Calculated properties

Formula, Symmetry, Theory, Result
CrO6OsSr2, R-3, r2SCAN + spin-orbit coupling, orbital moment of Os for c-axis magnetisation -0.090 μ_B; orbital moment per Os atom (M ∥ a) -0.084 μ_B
Hf2TaFe, P4/mmm, r2SCAN + spin-orbit coupling, orbital moment of Hf for c-axis magnetisation -0.020 μ_B; orbital moment of Ta for c-axis magnetisation -0.020 μ_B; orbital moment per Hf atom (M ∥ a) -0.023 μ_B; orbital moment per Ta atom (M ∥ a) -0.012 μ_B; orbital moment per Fe atom (M ∥ a) 0.026 μ_B
RuZn2, I4_1/amd, r2SCAN + spin-orbit coupling, orbital moment of Ru for c-axis magnetisation 0.054 μ_B; orbital moment per Ru atom (M ∥ a) 0.074 μ_B
CFePdY2, P4/mmm, r2SCAN + spin-orbit coupling, orbital moment of Fe for c-axis magnetisation 0.048 μ_B; orbital moment per Fe atom (M ∥ a) 0.025 μ_B
CrPd5S, P4/mmm, r2SCAN + spin-orbit coupling, orbital moment of Cr for c-axis magnetisation 0.031 μ_B; Cr orbital moment for magnetization along [110] 0.028 μ_B
Cr2GeMnN, I4/mcm, r2SCAN + spin-orbit coupling, orbital moment of Cr for c-axis magnetisation -0.001 μ_B; orbital moment of Mn for c-axis magnetisation 0.016 μ_B; orbital moment per Cr atom (M ∥ a) -0.009 μ_B; orbital moment per Mn atom (M ∥ a) 0.011 μ_B
AgFe2Ti3, P4/mmm, r2SCAN + spin-orbit coupling, orbital moment of Fe for c-axis magnetisation 0.030 μ_B; orbital moment per Fe atom (M ∥ a) 0.030 μ_B
Fe5Pt6W, Cmmm, r2SCAN + spin-orbit coupling, orbital moment per W atom (M ∥ a) -0.045 μ_B; orbital moment of W for c-axis magnetisation 0.004 μ_B